| Compound | Symmetry | Case | Method | Remark | Result |
|---|---|---|---|---|---|
| orthorhombic Co₃Pd₄Ni | Pmm2 | -1% uniaxial deformation along [010] | DFT-r2SCAN | - | calculated band gap 0.00 eV |
| Cd2HgZnS4 | Pm | - | MACE-MPA-0 (machine-learned potential) | without LO-TO splitting | maximum zone-center phonon frequency (no LO-TO splitting) 285 cm^-1 |
| Co3Ga | I4/mmm | - | DFT (LDA) | doubtful: it includes the strain energy of another functional's geometry | formation energy from the elements -0.13 eV/atom |
| tetragonal RbKSc₂P₂O | I4mm | - | DFT-HSE06 | - | calculated smallest valence-to-conduction band gap at the same k-point 0.865 eV |
| MgZnPb | P63/mmc | - | DFT (LDA) | - | calculated band gap 0.00 eV |
| cubic iron trihydride (FeH₃) | Pm-3m | - | DFT-r2SCAN | - | calculated band gap 0.00 eV |
| rhombohedral PbB₂SnO₆ | R-3 | - | LAK | - | formation energy from the elements -2.28 eV/atom |
| monoclinic Fe₃RuNi₈ | C2/m | - | DFT-PBEsol | - | ⟨dNN⟩ (Ru site, 12-fold coordination) 2.503 Å |
| monoclinic Cd₅BeS₃Te₃ | Cm | - | DFT-r2SCAN | - | mean atomic volume 27.7 A^3/atom |
| orthorhombic PdAu₂Fe₄ | Cmmm | - | PET-OMat-S (machine-learned potential) | without LO-TO splitting | maximum zone-center phonon frequency (no LO-TO splitting) 242 cm^-1 |
| tetragonal V₂PdSi₂ | P4/mbm | biaxially strained by -1.5% in the (001) plane | MGGAC | - | density of electronic states g(E) within roughly 0.2 eV on either side of the Fermi level 0.840 states/eV per atom |
| rhombohedral MnFe₂Al₄ | R-3m | - | DFT-PBEsol | doubtful | lattice constant a 4.140 Å; c 18.63 Å; mass density 4.947 g/cm3; average nearest-neighbour interatomic distance 2.433 Å; minimum distance from Mn to its nearest neighbors 2.508 Å; maximum first-shell bond length around manganese 2.684 Å |
| cubic TiNiAgAl | F-43m | - | vdW-DF-cx | without LO-TO splitting | maximum zone-center phonon frequency (no LO-TO splitting) 334 cm^-1 |
| C18H14O2Se2 | P-1 | at 1 GPa | rVV10 | - | softest optical mode frequency at q = 0 (negative if unstable) 49.75 cm^-1 |
| cubic InMnAu₂ | Fm-3m | - | TM | - | formation energy from the elements -0.13 eV/atom |
| monoclinic SrPb₅Te₆ | C2/m | biaxially strained by +1.5% in the (001) plane | DFT-HSE06 | - | calculated smallest valence-to-conduction band gap at the same k-point 1.574 eV; hole effective mass (harmonic mean over directions) 0.189 m₀; strain energy 2.742 meV per atom; average in-plane stress (σxx + σyy)/2 (tensile > 0) 0.834 GPa |
| orthorhombic Pb₂CdSnTe₄ | Cccm | +1.6% uniaxial deformation along [100] | PET-OMat-S (machine-learned potential) | - | strain energy 1.034 meV per atom; σ_uniaxial (tensile > 0) 0.624 GPa |
| cubic La₆Al₂O | Fm-3m | - | MACE-MPA-0 (machine-learned potential) | - | bulk modulus B0 47 GPa |
| orthorhombic PbCu₃S₂Se₂ | Fmm2 | - | DFT-HSE06 | - | mean atomic volume 21.6 A^3/atom |
| monoclinic FeZn₆Ga₆ | C2/m | - | DFT-PBEsol | - | total magnetic moment per atom 0.05 μB/atom |
| orthorhombic HfGe₇N₈O₄ | Imm2 | - | mTASK | - | conduction-band effective mass 0.43 m₀ |
| AlB2-type TiB2 | P6/mmm | +2.25% shear strain between [1-100] and [11-20] | r²SCAN+rVV10 | - | density of electronic states g(E) within roughly 0.2 eV on either side of the Fermi level 0.128 states/eV per atom; strain energy 4.143 meV per atom; shearing stress 6.953 GPa |
| monoclinic Ag₂YGaGeO₆ | C2 | - | DFT-r2SCAN | - | formation energy from the elements -1.84 eV/atom |
| orthorhombic ScHTeSe | Cmc2₁ | - | r²SCAN0 | - | calculated smallest valence-to-conduction band gap at the same k-point 2.414 eV |